## CrTaO4 in I41md, (110) surface, 7.0 Å film
PBE results
largest local spin magnetic moment μ_spin: 2.999 Bohr magnetons

## Sb2STe2 in R3m, no. 160, sheet, 1 layer
HSE06 results
remark: doubtful
electron affinity: 3.9 eV

## HfTiSi4 (010) surface in Amm2, no. 38, 7.2 Å film
PBE results
mean distance to the closest neighbouring atom: 2.496 Å
slab thickness between the outermost nuclei: 6.031 Å
separation of the closest pair of atoms: 2.368 Å

## alpha-tungsten (111) surface, 4.6 Å film
LDA results
remark: doubtful
D(E) averaged from about 0.2 eV below to about 0.2 eV above E_F: 0.608 states/eV per atom

## beta-tungsten diphosphide (010) surface, 11.2 Å film
PBEsol results
D(E) averaged from about 0.2 eV below to about 0.2 eV above E_F: 0.391 states/eV per atom

## hafnium diselenide, sheet
PBEsol results
a-axis lattice constant: 3.707 Å
thickness between the outermost atoms: 3.140 Å

## GaAlPSb (11-20) surface in R3m, no. 160, 6.2 Å film
LDA results
remark: doubtful: it includes the strain energy of another functional's geometry
surface energy: 0.8 J/m²

## TiMo in Cmmm, (100) surface, 7.8 Å film
EAM (force field) results
surface energy: 2.0 J/m²

## MoOS in P4/nmm, no. 129
PBE+D3(BJ) results
volume: 13 Å3/atom

## I-copper tungsten sulfide, sheet, 2 layers
LDA results
hole effective mass (harmonic mean over directions): 0.795 m₀

## L12 Cu3Pt
r2SCAN results
D(E) averaged from about 0.4 eV below to about 0.4 eV above E_F: 0.379 states/eV per atom

## CsRbGeF6 in F-43m, (110) surface, 12.7 Å film
HSE06@PBE results
valence band maximum below the vacuum level: 10.0 eV

## SnGeF4 in C2221
PBEsol results
effective mass of electrons: 0.79 m₀

## Si2As3PO14 in P1, no. 1
PBEsol results
effective mass of electrons: 0.49 m₀

## SnSi2Ge3 in Cm, no. 8, H_i^{0} defect, 36-atom cell, from the pure elements
r2SCAN results
remark: doubtful: it includes the strain energy of another functional's geometry
formation energy: 1.7 eV

## GaAl2N3 in Cmc21, no. 36, In_Ga defect, 1 in 4
vdW-DF-C09 results
remark: doubtful: it includes the strain energy of another functional's geometry
substitution energy E_sub: 1.7 eV